{"compound": "WMo2S3Se3", "space_group": "No. 8", "method": "rev-vdW-DF2", "remark": "doubtful", "mean electron effective mass [electron masses]": 0.58}
{"compound": "WMoSe4", "space_group": "C2/m", "method": "rev-vdW-DF2", "remark": "doubtful", "mean electron effective mass [electron masses]": 0.54}
{"compound": "rock-salt SrS", "space_group": "Fm-3m", "method": "r²SCAN+D3(BJ)", "mean electron effective mass [electron masses]": 0.41}
{"compound": "InS (indium(II) sulfide)", "space_group": "No. 12", "system": "two-dimensional crystal, 5 layers", "method": "r²SCAN+D4", "mean electron effective mass [electron masses]": 0.31}
{"compound": "ZnTiO3 (zinc metatitanate)", "space_group": "No. 12", "method": "DFT-PBE", "remark": "doubtful", "mean electron effective mass [electron masses]": 1.10}
{"compound": "CdHgZnTe3", "space_group": "Imm2", "method": "DFT-PBEsol", "remark": "doubtful: the gap is so narrow that the bands may be inverted", "mean electron effective mass [electron masses]": 0.03}
{"compound": "Al5As2PSb2", "space_group": "No. 5", "method": "DFT-PBE", "remark": "doubtful", "mean electron effective mass [electron masses]": 0.33}
{"compound": "Sn2GeSi3N8", "space_group": "No. 160", "method": "DFT-PBEsol", "mean electron effective mass [electron masses]": 0.24}
{"compound": "Sc4AlInN6", "space_group": "Pm", "method": "DFT-PBE", "remark": "doubtful", "mean electron effective mass [electron masses]": 0.40}
{"compound": "TiSiO4 (titanium orthosilicate)", "space_group": "No. 65", "method": "DFT-PBEsol", "mean electron effective mass [electron masses]": 0.81}
{"compound": "ordered InSe0.125S0.875", "space_group": "No. 8", "method": "PBEsol+D3", "mean electron effective mass [electron masses]": 0.20}
{"compound": "Cu3AgCl4", "space_group": "No. 215", "method": "GFN1-xTB (tight binding)", "mean electron effective mass [electron masses]": 0.55}
{"compound": "ordered AlP0.5As0.5", "space_group": "No. 31", "method": "DFT-PBEsol", "remark": "doubtful", "mean electron effective mass [electron masses]": 0.31}
{"compound": "Li4Cd2SnGeS8", "space_group": "No. 6", "method": "DFT-PBEsol", "mean electron effective mass [electron masses]": 0.26}
{"compound": "BiSbN2F2", "space_group": "No. 15", "method": "DFT (LDA)", "mean electron effective mass [electron masses]": 0.83}
{"compound": "GeSb2SeTe3", "space_group": "No. 160", "method": "r²SCAN+rVV10", "remark": "doubtful", "mean electron effective mass [electron masses]": 0.14}
{"compound": "monoclinic gallium monotelluride", "system": "two-dimensional crystal, 1 layer", "method": "DFT (LDA)", "mean electron effective mass [electron masses]": 0.28}
{"compound": "Sc2BiAlO6", "space_group": "No. 148", "method": "AM05", "mean electron effective mass [electron masses]": 1.58}
{"compound": "MgCd2Zn3O6", "space_group": "Cm", "method": "DFT-PBEsol", "mean electron effective mass [electron masses]": 0.12}
{"compound": "NaLiCrO4", "space_group": "No. 63", "method": "DFT-PBEsol", "mean electron effective mass [electron masses]": 5.44}
{"compound": "MoSeTe", "space_group": "No. 186", "method": "r²SCAN+rVV10", "mean electron effective mass [electron masses]": 0.52}
{"compound": "Ge3Sn2SiN8", "space_group": "No. 6", "method": "DFT (LDA)", "mean electron effective mass [electron masses]": 0.27}
{"compound": "Cd2Zn2SnGeO8", "space_group": "Pmm2", "method": "DFT-PBEsol", "mean electron effective mass [electron masses]": 0.15}
{"compound": "Zr2PbSiO8", "space_group": "No. 119", "method": "DFT-PBE", "mean electron effective mass [electron masses]": 0.74}